According to LDA, Sb₂SeSTe in #9 (remark: doubtful: it relaxed to a cell whose proportions differ from the given one's by over 8%; without LO-TO splitting) has a highest optical phonon frequency at Γ of 290 cm^-1.
At the r²SCAN level, ordered Sr$_{0.5}$Ca$_{0.5}$Au in Fm$\bar{3}$m shows a lowest zone-centre optic mode frequency (negative when imaginary) of 46.20 cm^-1, an EPC constant λ of 0.414 and an electron mean free path at room temperature of 8.076 nm.